Calculated properties

| Compound | Symmetry | System | experimental value | Theory | Remark | Result |
|---|---|---|---|---|---|---|
| Ba2TaRuO6 | P4/mmm | - | - | rev-vdW-DF2 | - | total magnetic moment per atom 0.08 μB/atom |
| C15 TiCo$_2$ | - | - | - | DFT-PBEsol | - | lowest ω$_{opt}$(Γ) (< 0 if imaginary) -27.72 cm^-1 |
| Zr$_3$HfO$_8$ | P-43m, #215 | - | - | DFT-PBEsol | doubtful | hole effective mass (harmonic mean over directions) 2.265 mₑ |
| InTe | P63/mmc | - | InTe (I4/mcm): density = 6.29 g/cm³ (298 K) | PBE+D3(BJ) | - | length of lattice vector a 4.315 angstrom; lattice constant c 17.58 angstrom; density ρ 5.681 g/cm³; mean NN distance 2.824 angstrom; shortest Te–X distance (X in the first shell) 2.859 angstrom; longest Te–X distance (X = first-shell neighbor) 2.859 angstrom |
| MnFeNi | P3m1, #156 | -0.75% uniaxial strain along [0001] | - | DFT-PBE | - | calculated bandgap energy 0.00 eV |
| TaNbN | P4/nmm, #129 | - | - | DFT-r2SCAN | - | V/N 13.2 Å^3/atom |
| KBaH$_3$ | Pm-3m, #221 | - | - | DFT-PBEsol | without LO-TO splitting | highest optical phonon frequency at Γ 1214 cm^-1 |
| pyrite-type zinc diselenide | - | -3% uniaxial strain along [110] | - | DFT-PBEsol | - | V/N 20.0 Å^3/atom |
| TlGeI3 | Pm-3m | - | - | DFT-r2SCAN | - | average electron effective mass 0.06 mₑ |
| LaYTi2O6 | P-3m1 | - | - | MACE-MPA-0 (machine-learned potential) | without LO-TO splitting | highest optical phonon frequency at Γ 607 cm^-1 |
| Al4PSbAs2 | I-4 | +0.8% biaxial strain in the (001) plane | - | DFT-PBEsol | doubtful | mean clamped-ion dielectric constant 10.10; polarization-averaged long-wavelength refractive index 3.178 |
| Ga$_3$NO$_3$ | P6$_3$/m, #176 | -1.2% biaxial strain in the (10-10) plane | - | GFN1-xTB (tight binding) | - | E$_{strained}$ − E$_{unstrained}$ 1.900 meV/atom; average in-plane normal stress (+ tensile, − compressive) -1.820 GPa |